First-principles data

| compound | symmetry | case | method | remark | result |
|---|---|---|---|---|---|
| ZrSnS2Se2 | Pm | under biaxial strain of +1.2% in the (100) plane | PBE+D3(BJ) | - | energy difference ΔE with respect to the unstrained lattice 2.433 meV per atom; average in-plane stress (tensile positive) 1.374 GPa |
| Na5FBr4 | I4/mmm | - | DFT (PBEsol) | - | formation enthalpy -1.76 eV atom⁻¹ |
| InGaSb2 | P3m1 | - | PET-OMAD-S (machine-learned potential) | - | frequency of the lowest Γ-point optical mode (negative values denote imaginary frequencies) 34.00 cm-1 |
| thallium gallium disulfide | P-6m2 | - | r²SCAN+rVV10 | - | harmonic average of the effective mass of holes over crystal directions 0.214 m0 |
| GeSn | Fm-3m | - | DFT (r2SCAN) | - | D(E) averaged from about 0.2 eV below to about 0.2 eV above EF 0.512 states/eV per atom; mean magnitude of the group velocity on the Fermi surface 13.38 10⁵ m/s; modulus of rigidity (Hill average) 25.07 GPa; VRH Young's modulus 66.68 GPa; single-crystal elastic constant C11 144.3 GPa; single-crystal elastic constant C12 25.85 GPa |
| Na3AsSe3 | P213 | under biaxial strain of +2.4% in the (001) plane | DFT (LDA) | doubtful | harmonic average of the effective mass of holes over crystal directions 2.070 m0 |
| titanium tribromide | - | ultrathin sheet, biaxially strained in plane by +0.75% | MS2 | - | largest local magnetic moment (spin contribution) 0.899 μB |
| HfZrTiN3 | Imm2 | +1.5% biaxial strain in the (001) plane | DFT (PBE) | - | D(E) averaged from about 0.2 eV below to about 0.2 eV above EF 0.390 states/eV per atom |